Computed values

Calculations on cubic perovskite PbSnO₃ with DFT-PBEsol (remark: doubtful) yield a hole eff. mass (directional harmonic avg.) of 1.414 m_0.

Calculations on cubic Co1 Mg1 Ti2 [#216] (with the lattice vectors of Mn₂CoMg) with DFT-r2SCAN (remark: doubtful) yield a DOS within ~0.2 eV of E_F of 0.971 states/eV per atom, a mean Fermi speed of 2.676 10⁵ m/s, a spin polarisation of the electronic states near the Fermi level of 60.18 % and a maximum spin magnetic moment on a single atom of 0.956 Bohr magnetons.

Calculations on cubic Cu3 Ta1 [#225] with DFT-HSE06 (remark: without LO-TO splitting) yield a maximum zone-center phonon frequency (no LO-TO splitting) of 219 cm-1.

Calculations on monoclinic O1 Sc4 Zr1 [#15] (under uniaxial strain of +3% in the [100] direction) with DFT-PBEsol yield a mean atomic volume of 19.4 Å³ per atom.

With HLE17, we obtain for Rb3TcO4 [I-42m] (+1% uniaxial strain along [100]) a CBM effective mass of 2.82 m_0.

Calculations on orthorhombic Bi2 Co1 Hf4 Zr2 [#38] with DFT-PBEsol (remark: without LO-TO splitting) yield a maximum zone-center phonon frequency (no LO-TO splitting) of 204 cm-1.

With r2SCAN+rVV10, we obtain for O1-NiO₂ [#164] (under +1.12% shear between [112̄0] and [11̄00]) an energy difference ΔE with respect to the unstrained lattice of 0.561 meV atom⁻¹ and a shear stress τ of 1.678 GPa.

With DFT-r2SCAN, we obtain for Ta12Os3Ru [I4/mmm] a unit-cell edge length a of 6.415 Å, a unit cell dimension c of 13.16 Å, a density ρ of 17.43 g/cm^3 and a mean nearest-neighbor separation of 2.788 Å.